First-principles data

Crystal & Case & Theory & Remark & Result \\
\hline
pristine Ru(0001) & reaction Ti(NMe2)4 → C8H23N4Ti* + H* (by C-H scission; Ti(NMe2)4 = tetrakis(dimethylamido)titanium) at a full inhibitor layer of (dimethylamino)trimethylsilane (bound by SiMe3(NMe2) → SiC5H14N* + ½ H2; 1.9 per nm²), less one molecule per cell,, 1.57 nm² periodic slab model & rev-vdW-DF2//r2SCAN+rVV10 & not checked against measurements; the inhibitors move aside, over an unknown barrier & energy of the adsorbed products relative to the separated reactants -2.68 eV \\
reaction SiH3SiH2SiH2* → SiH3SiH2* + SiH2* on Si/Ti-terminated C54-TiSi2(131) (axes a < b < c) & - & r2SCAN+rVV10//rev-vdW-DF2 & not checked against measurements; a bond is so stretched that an adsorbate may be little more than its pieces; an adsorbate has partly split & reaction energy at infinite separation of the adsorbed species -0.97 eV \\
reaction H2* → 2 H* on Sc/Si-terminated ScSi(010) (axes c < a < b) & - & RPBE//rev-vdW-DF2 & not checked against measurements & reaction energy at infinite separation of the adsorbed species -0.55 eV \\
BH$_{3}$ + F → BH$_{2}$ + HF reaction with all species adsorbed on Mo(111) & - & optB88-vdW//rev-vdW-DF2 & not checked against measurements & reaction energy at infinite separation of the adsorbed species 1.37 eV \\
Si(100)-2×1:Cl, with a single Cl on every dimer atom & reaction SiCl4 → SiCl3* + Cl* (opening one of the surface's Si-Si bonds), 1.18 nm² periodic slab model & optB88-vdW//r2SCAN+rVV10 & not checked against measurements & reaction energy with the products still adsorbed and the surface annealed, referenced to the separated reactants 1.63 eV \\
COH* → CO* + H* on Rh(211) & - & rev-vdW-DF2 & not checked against measurements & reaction energy at infinite separation of the adsorbed species -0.88 eV \\
surface reaction ScCl* → Sc* + Cl* on the Al/Sc-terminated Al$_{3}$Sc(111) surface & - & r2SCAN+rVV10//rev-vdW-DF2 & this method puts whole depositions too far uphill & reaction energy at infinite separation of the adsorbed species 1.09 eV \\
pristine W(110) & reaction [C6H13S]* + Mo(CO)6 → [C6H13S]Mo(CO)5* + CO at a full inhibitor layer of hexanethiol (bound by HexSH → C6H13S* + ½ H2; 6.1 per nm²), less one molecule per cell,, 1.48 nm² periodic slab model & r2SCAN+rVV10 & not checked against measurements; other bonds change too; the reference layer relaxed to a lower form & energy of the adsorbed products relative to the separated reactants -2.16 eV; overall reaction energy, separated reactants to separated products -0.53 eV \\
hydrogen transfer from adsorbed SiH$_{4}$ to the Si-terminated TiSi(210) surface (b < c < a setting) to form adsorbed SiH$_{3}$ & - & r2SCAN+rVV10//rev-vdW-DF2 & not checked against measurements & reaction energy at infinite separation of the adsorbed species -0.09 eV \\
2×1-reconstructed Ge(001) with a single atomic layer of Si at the surface, otherwise H-saturated & reaction Cl* + H* → HCl(g) (recombinative desorption; both atoms leave one Si atom) with both atoms from the first of two neighbouring top atoms that aren't dimerised (SiH-Cl and SiH-H), 2.56 nm² simulation cell & HSE06-D3(BJ)//r2SCAN+rVV10 with a CCSD(T) cluster correction & not checked against measurements & overall reaction energy, products separated 2.54 eV; ΔE(ads. products), pre-desorption reaction energy 2.38 eV; desorption energy E$_{des}$ (gaseous product) 0.16 eV \\
a-SiO$_{2}$ slab with 4.1 surface OH per nm² & reaction O-H* + HfCp(NMe2)3 → O-Hf(C5H5)(NMe2)2* + HNMe2 (HfCp(NMe2)3 = (cyclopentadienyl)tris(dimethylamido)hafnium) at a full inhibitor layer of butylphosphonic acid (bound by BuPO3H2 + OH* → PC4H10O3* + H2O; 3.4 per nm²), 1.45 nm² periodic slab model & ωB97M-V//r2SCAN+rVV10 & not checked against measurements; one patch of a glass that a learned potential made; the separated products may be too high; the slab has a lower form & overall reaction energy, separated reactants to separated products -0.09 eV \\
a-HfO$_{2}$ slab with 6.7 surface OH per nm² & reaction toluidine → toluidine* (which only swaps a proton with the surface; toluidine = p-toluidine), 1.19 nm² periodic slab model & optB88-vdW//r2SCAN+rVV10 & not checked against measurements; one patch of a glass that a learned potential made; other bonds change too; the step only swaps a proton, and leaves the molecule whole & energy of the adsorbed products relative to the separated reactants -1.58 eV \\
reaction [CH3][N]1[SiH]2[N]([CH3])[C]12[CH3]* → cyclo[C(CH3)(NCH3)N(CH3)SiH]* on Ir(111) & - & rev-vdW-DF2 & not checked against measurements; a pose with a barely broken bond is lower; a bond is so stretched that an adsorbate may be little more than its pieces & reaction energy at infinite separation of the adsorbed species 0.40 eV \\
the reaction Cu(CH3C(O)CHC(CH2)O)(acac)* → Cu(acac)* + CH3C(O)CHC(CH2)O* on Cu(111) & acac: acetylacetonate & rev-vdW-DF2 & this method puts whole depositions too far uphill & reaction energy at infinite separation of the adsorbed species 0.23 eV \\
splitting of adsorbed CH$_{3}$CH$_{2}$CH$_{2}$ into adsorbed CH$_{3}$CH$_{2}$CH and one hydrogen adatom on the silicon-terminated (10$\bar{1}$1) plane of hexagonal MoSi$_{2}$ & - & RPBE//rev-vdW-DF2 & not checked against measurements & reaction energy at infinite separation of the adsorbed species -0.04 eV \\
the reaction C2H6* → 2 CH3* on N/Ti-terminated TiN(100) & - & RPBE//rev-vdW-DF2 & not checked against measurements & reaction energy at infinite separation of the adsorbed species 0.83 eV \\
β-Si$_{3}$N$_{4}$(0001) with mixed OH/NH termination (6.0 and 6.0 groups per nm², respectively) & reaction Ru(tmm)(CO)3 → Ru(tmm)(CO)2* + CO (Ru(tmm)(CO)3 = tricarbonyl(trimethylenemethane)ruthenium), 1.50 nm² periodic slab model & r2SCAN+rVV10 & not checked against measurements; the slab has a lower form & energy of the adsorbed products relative to the separated reactants 0.64 eV; overall reaction energy, separated reactants to separated products 0.86 eV; desorption energy E$_{des}$ of the gas-phase product 0.22 eV \\
C–H scission step C5H5(a) → cyclo[CCHCHCHCH](a) + H(a) on the NiSi(111) slab with Ni/Si termination & - & rev-vdW-DF2 & not checked against measurements & reaction energy at infinite separation of the adsorbed species 0.35 eV \\